{"formula": "Pt2B", "sg": "#58", "case": "(010) surface plane, 8.4-Å-thick slab", "xc": "r2SCAN meta-GGA", "surface energy [J/m2]": 2.06}
{"formula": "La2AgF8", "sg": "#12", "case": "(010) surface plane, 11.3-Å-thick slab", "xc": "WC", "remark": "doubtful: it includes the strain energy of another functional's geometry", "surface energy [J/m2]": 0.49}
{"formula": "CoCuInBi", "sg": "#26", "case": "(110) surface plane, 9.7-Å-thick slab", "xc": "GGA-PBEsol", "surface energy [J/m2]": 0.91}
{"formula": "Mg4IrPdIn2", "sg": "#187", "case": "(11-20) surface plane, 9.2-Å-thick slab", "xc": "r2SCAN meta-GGA", "surface energy [J/m2]": 1.03}
{"formula": "AuAg2", "sg": "#71", "case": "(100) surface plane, 10.0-Å-thick slab", "xc": "MS0", "remark": "doubtful: it includes the strain energy of another functional's geometry", "surface energy [J/m2]": 1.07}
{"formula": "Sc6Zn5Sn", "sg": "#65", "case": "(010) surface plane, 14.2-Å-thick slab", "xc": "PET-MAD-S 1.6 (machine-learned potential)", "surface energy [J/m2]": 1.55}
{"formula": "LaAg2Sn2", "sg": "I4/mmm", "case": "(100) surface, 4.5 Å film", "xc": "r2SCAN meta-GGA", "surface energy [J/m2]": 0.96}
{"formula": "LuCoO3 perovskite", "case": "(100) surface plane, 8.1-Å-thick slab", "xc": "r2SCAN meta-GGA", "surface energy [J/m2]": 1.92}
{"formula": "ordered PbS0.5Te0.5", "sg": "#160", "case": "(11-20) surface plane, 12.8-Å-thick slab", "xc": "r2SCAN+rVV10+SOC", "remark": "doubtful: it includes the strain energy of another functional's geometry", "surface energy [J/m2]": 0.39}
{"formula": "Ag2HgSiS3Te", "sg": "#8", "case": "(010) surface plane, 4.0-Å-thick slab", "xc": "PET-MAD-S 1.6 (machine-learned potential)", "surface energy [J/m2]": 0.33}
{"formula": "PtSeTe", "sg": "#11", "case": "(010) surface plane, 7.8-Å-thick slab", "xc": "AM05", "remark": "doubtful: it includes the strain energy of another functional's geometry", "surface energy [J/m2]": 0.94}
{"formula": "CoPTe", "sg": "#14", "case": "(010) surface plane, 11.5-Å-thick slab", "xc": "BLYP", "remark": "doubtful: it includes the strain energy of another functional's geometry", "surface energy [J/m2]": 0.55}
{"formula": "Zr5NbC6", "sg": "#12", "case": "(010) surface plane, 4.9-Å-thick slab", "xc": "HSE06 hybrid DFT", "remark": "doubtful: it includes the strain energy of another functional's geometry", "surface energy [J/m2]": 3.61}
{"formula": "Ru3NiAl6", "sg": "#38", "case": "(010) surface plane, 6.5-Å-thick slab", "xc": "MACE-MPA-0 (machine-learned potential)", "surface energy [J/m2]": 1.62}
{"formula": "AuAsTe", "sg": "C2/m", "case": "(100) surface, 17.7 Å film", "xc": "HSE06 hybrid DFT", "remark": "doubtful: it includes the strain energy of another functional's geometry", "surface energy [J/m2]": 0.23}
{"formula": "In3BiSe", "sg": "P21/m", "case": "(010) surface, 8.9 Å film", "xc": "PET-OMAD-S (machine-learned potential)", "surface energy [J/m2]": 0.32}